Calculated properties

Ga2Se3TeTl2 [R3m, no. 160]
functional: r²SCAN+D4
remark: doubtful: it includes the strain energy of another functional's geometry
E_f: -0.4 eV/atom

Hf3NbC2N2 [P-6m2]
functional: DFT-LDA
E_f: -1.5 eV/atom

Mg2Zn3Te5 [I-4m2]
functional: DFT (PBEsol)
E_f: -0.6 eV/atom

Li2STe3Tl2 [C2, no. 5], biaxial ε∥ = +1%, (001) plane
functional: SCAN
calculated direct band gap: 0.849 eV

CuMoTi2 [P4/mmm, no. 123]
functional: PET-OMat-S (machine-learned potential)
E_f: -0.1 eV/atom

Ir3LaPt2 [P6/mmm, no. 191]
functional: r2SCAN meta-GGA
ρ: 16.94 g cm⁻³
average nearest-neighbour interatomic distance: 2.741 Å
lattice parameter a: 5.363 Å
cell length c: 4.352 Å
mean distance between the platinum site and the 6 closest atoms: 2.670 Å

YInGe2O7 [C2], -1% biaxial strain in the (001) plane
functional: r2SCAN meta-GGA
longest O bond length in the first coordination shell: 1.761 Å
strain component in the direction normal to (001): 1.125 %

ZrTi3Pd2 [Amm2]
functional: r2SCAN meta-GGA
density of electronic states g(E) within roughly 0.4 eV on either side of the Fermi level: 0.723 states/eV per atom
maximum zone-centre vibrational frequency of the computational cell: 289.9 cm-1
mixing enthalpy with respect to I4/mmm Zr2Pd and I4/mmm Ti2Pd: 29.15 meV per atom

Al3BN3P [P3m1], on the lattice of Ga3BN3P
functional: HISS
calculated direct band gap: 2.758 eV

AgAl3Ba [I4mm, no. 107], constrained to the BaAgGa3 lattice
functional: HSE06 hybrid DFT
calculated electronic band gap: 0.0 eV

Sc3InN4 [I4/mmm]
functional: PET-OMat-S (machine-learned potential)
remark: without LO-TO splitting
highest-frequency Γ mode without LO–TO splitting: 509 cm-1

Lu2N3Zr [P-3m1, no. 164], constrained to the Y2ZrN3 lattice
functional: HSE06 hybrid DFT
density of electronic states g(E) within roughly 0.2 eV on either side of the Fermi level: 0.152 states/eV per atom

Hg3Se7Zn4 [I-4m2, no. 119]
functional: TASK
average electron effective mass: 0.10 m_e

Al3Ga3InSb7 [R3m, no. 160]
functional: r²SCAN-L
calculated direct band gap: 0.165 eV

Ba2FO3Y [P4/nmm, no. 129]
functional: HSEsol
calculated direct band gap: 4.873 eV
mh* (harmonic average over directions): 1.110 m_e

BaCu2GeS3Se [P1]
functional: rVV10
mh* (harmonic average over directions): 0.858 m_e

AlB3N4 [P-43m, no. 215], +1.5% uniaxial deformation along [111]
functional: r2SCAN meta-GGA
lowest optical-branch frequency at the BZ center (negative for an imaginary mode): 470.8 cm-1
orientation-averaged phonon thermal conductivity at 300 K: 114.6 W/mK
in-plane (⊥ c) lattice thermal conductivity at 300 K: 116.9 W/mK
c-axis phonon thermal conductivity κph at T = 300 K: 110.0 W/mK
directionally averaged lattice thermal conductivity at 300 K without isotope scattering: 120.6 W/mK

InPTi2 [P63/mmc, no. 194]
functional: r2SCAN meta-GGA
remark: without LO-TO splitting
highest-frequency Γ mode without LO–TO splitting: 427 cm-1

LaIn2 [Fd-3m]
functional: OFR2
E_f: -0.6 eV/atom

C4SiTi2V [P3m1, no. 156], uniaxial [11-20] strain of -1.5%, laterally clamped
functional: PET-OMat-S (machine-learned potential)
ΔE vs. the undeformed cell: 2.389 meV per atom
uniaxial stress (tension positive): -4.294 GPa

Fr2Ga2OSb2 [C2/m, no. 12]
functional: HSE06 hybrid DFT
calculated direct band gap: 1.000 eV

AlRuW [P3112, no. 151], constrained to the WCuAl lattice
functional: DFT (PBEsol)
phonon-limited basal-plane resistivity at 300 K: 118.7 uOhm cm
phonon resistivity ρph parallel to c at T = 300 K: 94.25 uOhm cm
total EPC strength λ: 0.883
electron mean free path at 300 K: 1.524 nm

Zn2Si [Fm-3m]
functional: DFT (PBEsol)
E_f: 0.1 eV/atom

Rb2LiIrBr6 [P-3m1]
functional: r2SCAN meta-GGA
lattice parameter a: 7.396 Å
cell length c: 6.443 Å
ρ: 4.622 g cm⁻³
average nearest-neighbour interatomic distance: 2.748 Å
shortest bond length from Br to its first coordination sphere: 2.511 Å
longest Br bond length in the first coordination shell: 2.694 Å

Sb4Se3 [R-3m, no. 166]
functional: r²SCAN+D3(BJ)
atomic volume: 28 Å³/atom

CoRuScZr [P4mm, no. 99], biaxial ε∥ = -1.2%, (100) plane
functional: HSE06 hybrid DFT
lowest optical-branch frequency at the BZ center (negative for an imaginary mode): 129.4 cm-1

AgInSTe [I212121, no. 24]
functional: r2SCAN meta-GGA
average electron effective mass: 0.09 m_e

Al3InMg2O8 [Cm, no. 8]
functional: r2SCAN meta-GGA
E_f: -2.8 eV/atom

Br5H2In [P1, no. 1], constrained to the H2GaBr5 lattice
functional: PET-OMat-S+D3(BJ) (machine-learned potential)
lowest optical-branch frequency at the BZ center (negative for an imaginary mode): 36.41 cm-1

O8SiTi2Zr [Cmmm, no. 65]
functional: DFT (PBEsol)
elastic Debye temperature θD: 772.2 K

Cs3NbO2S2 [Imm2, no. 44]
functional: PET-OMat-S (machine-learned potential)
bulk modulus: 11 GPa

Lu4NO3 [Pm-3m, no. 221]
functional: SevenNet-0 (machine-learned potential)
lowest optical-branch frequency at the BZ center (negative for an imaginary mode): 82.66 cm-1